Simulation summary

| crystal | space group | system | functional | cleavage energy [meV/Å^2] | mean tensile surface stress (τ11 + τ22)/2 [N/m] |
|---|---|---|---|---|---|
| NdTe2Se | Cmcm | (010) surface, ending in 2 Te over Nd | r2SCAN+rVV10 | 23.7 | 0.0 |